crystal; space group; system; functional; remark; electron effective mass [m_e]
thoreaulite (Ta₂SnO₆); -; -1.5% (010) biaxial strain; HSE06; -; 1.55
SrCa₂Tl₄O₉; R32; -; rSCAN; -; 0.31
Mg₃P₂O₈; Cmce; -; r2SCAN; -; 0.44
Xe; Fm3̄m; under 2 GPa; GAM; -; 0.34
Zn₄HgSeTe₄; P1; +0.8% (001) biaxial strain; vdW-DF-cx; -; 0.06
KCN; R3m; -; BLYP; -; 0.95
Hg2Pb2SSe3; P3m1; -; SOGGA11; -; 0.20
BeGa₂Te₄; I4̄; +2% (001) biaxial strain; HLE17; -; 0.32
SbTlF6; R-3; -; LDA; -; 0.98
2H-BaNiO3; P63/mmc; -; MN15-L; -; 1.39
Ba₂PdS; Fd3̄m; -; PBEsol; -; 0.30
InAl₃SbAs₃; P3m1; +2% biaxial strain in (0001), no Poisson relaxation; PBEsol; doubtful: the gap is so narrow that the bands may be inverted; 0.06